At the r²SCAN+SOC level, the (110) surface of Mg2Hf2Ti in I4/mmm (4.2 Å film) (remark: doubtful: it includes the strain energy of another functional's geometry) shows a specific surface energy of 1.45 J/m².
At the MS-B86bl level, a (10-10)-oriented surface of AlZnNi4Zr2 in P-3m1, no. 164 (3.5-Å-thick slab) (remark: doubtful: it includes the strain energy of another functional's geometry) shows a specific surface energy of 2.46 J/m².
At the r²SCAN level, a (111)-oriented surface of Ag2Pd6B in Fm-3m, no. 225 (4.6-Å-thick slab) shows a specific surface energy of 1.34 J/m².
According to PBEsol, the (100) surface of Ca2MgSe3 in Immm (8.1 Å film) has a specific surface energy of 0.82 J/m².
At the PET-OMat-S (machine-learned potential) level, the (001) surface of CuNiSbS3 in P212121 (12.1 Å film) shows a specific surface energy of 0.25 J/m².
At the r²SCAN level, a (101)-oriented surface of Pt2Rh4Sc2B in I4/mmm, no. 139 (13.8-Å-thick slab) shows a specific surface energy of 2.20 J/m².
According to r²SCAN, a (10-10)-oriented surface of MnTiBa2Se6 in P-3m1, no. 164 (18.0-Å-thick slab) (remark: not the ground state; doubtful: it includes the strain energy of another functional's geometry) has a specific surface energy of 0.25 J/m².
At the PET-OMAD-S (machine-learned potential) level, a (10-10)-oriented surface of Au3Pd in P6_3/mmc, no. 194 (9.8-Å-thick slab) shows a specific surface energy of 1.11 J/m².
At the PBEsol level, a (100)-oriented surface of NiCuSrP2 in I-4m2, no. 119 (8.0-Å-thick slab) shows a specific surface energy of 1.14 J/m².
According to EAM (force field), a (100)-oriented surface of AlMo6Ti2 in C2/m, no. 12 (12.1-Å-thick slab) has a specific surface energy of 2.66 J/m².
At the HSE06 level, a (101)-oriented surface of Sn4SbAs2 in I-42m, no. 121 (5.2-Å-thick slab) (remark: doubtful: it includes the strain energy of another functional's geometry) shows a specific surface energy of 0.47 J/m².
At the PBEsol level, a (0001)-oriented surface of Sc2Te3 in R-3c, no. 167 (9.9-Å-thick slab) shows a specific surface energy of 0.05 J/m².
According to SevenNet-0 (machine-learned potential), a (110)-oriented surface of ZnZr3O in Cmcm, no. 63 (12.9-Å-thick slab) has a specific surface energy of 1.02 J/m².
According to r²SCAN, a (100)-oriented surface of In8Au in I4/mmm, no. 139 (9.8-Å-thick slab) has a specific surface energy of 0.34 J/m².
At the PBEsol level, a (100)-oriented surface of CuSrSeF in P4/nmm, no. 129 (6.0-Å-thick slab) shows a specific surface energy of 0.66 J/m².
At the PBEsol level, a (101)-oriented surface of SnPd2La2 in P4/mbm, no. 127 (12.2-Å-thick slab) shows a specific surface energy of 1.16 J/m².
According to r²SCAN, the (110) surface of ThRhSb in F-43m (4.7 Å film) has a specific surface energy of 1.12 J/m².
According to PET-OMat-S (machine-learned potential), a (010)-oriented surface of InCdAgS3 in Cm, no. 8 (6.1-Å-thick slab) has a specific surface energy of 0.36 J/m².
According to HSE03+SOC, a (100)-oriented surface of Al2Pt2Ba in P4/nmm, no. 129 (8.9-Å-thick slab) (remark: doubtful: it includes the strain energy of another functional's geometry) has a specific surface energy of 0.83 J/m².
At the r²SCAN level, a (11-20)-oriented surface of Al3Cu in R-3m, no. 166 (7.0-Å-thick slab) shows a specific surface energy of 1.11 J/m².
According to r²SCAN, the (100) surface of BaFeRhAs2 in I-4m2 (7.9 Å film) has a specific surface energy of 0.69 J/m².
According to MEAM (force field), a (010)-oriented surface of CoV5 in Cmmm, no. 65 (6.1-Å-thick slab) has a specific surface energy of 2.61 J/m².
At the PBEsol level, a (100)-oriented surface of FeTlSe2 in C2/m, no. 12 (10.3-Å-thick slab) (remark: not the ground state; doubtful) shows a specific surface energy of 0.23 J/m².
According to PBEsol, a (10-10)-oriented surface of beta-Cr2N (8.2-Å-thick slab) has a specific surface energy of 2.85 J/m².
According to SevenNet-0 (machine-learned potential), a (100)-oriented surface of AuNaO2 in Cmcm, no. 63 (3.6-Å-thick slab) has a specific surface energy of 0.16 J/m².
According to MACE-MPA-0 (machine-learned potential), a (010)-oriented surface of BiSrO2Br in P2_1/m, no. 11 (8.5-Å-thick slab) has a specific surface energy of 0.45 J/m².
At the mBEEF level, the (100) surface of AuCu2In4 in C2/m (10.7 Å film) (remark: doubtful: it includes the strain energy of another functional's geometry) shows a specific surface energy of 0.84 J/m².
According to r²SCAN, a (001)-oriented surface of Sn6Ru4Ca in I-42m, no. 121 (4.9-Å-thick slab) has a specific surface energy of 1.42 J/m².
At the HISS level, a (100)-oriented surface of PtTa5 in C2/m, no. 12 (14.4-Å-thick slab) (remark: doubtful: it includes the strain energy of another functional's geometry) shows a specific surface energy of 3.96 J/m².
At the r²SCAN+D3(BJ)-ATM level, the (11-20) surface of CdZn3Se2Te2 in P3m1 (6.3 Å film) shows a specific surface energy of 0.34 J/m².
At the PBEsol level, the (100) surface of La2Ni2Sn in P4/mbm (3.7 Å film) shows a specific surface energy of 1.17 J/m².
At the PBEsol+U level, the (010) surface of ZrTiO4 in P2/c (5.1 Å film) (remark: doubtful: it includes the strain energy of another functional's geometry) shows a specific surface energy of 0.75 J/m².